Mg₂AgGa₈ (P4/mmm, #123), neutral V_Ga center (site 2 of 3), relative to the pure elements, supercell of 33 atoms by r²SCAN -> E_form 0.4 eV
Zr₃PTe₁₄ (P1, #1), closely spaced dopants by PET-OMAD-S+D3(BJ) (machine-learned potential) (remark: doubtful: the cells may differ in a second way, such as a distortion that only some of them made, so their differences needn't come from the stated change) -> defect–defect interaction energy (negative if attractive) -0.463 eV
Nb4InGaC2 (P-6m2), neutral In vacancy, 32-atom cell, from the pure elements by HSE06 (remark: doubtful: it includes the strain energy of another functional's geometry) -> E_form 2.4 eV
GeSi₈C (R3m, #160), Ga_Si center (site 1 of 8), sublattice concentration 1/32 by TPSS -> D(E) averaged from about 0.4 eV below to about 0.4 eV above EF 0.098 states/eV per atom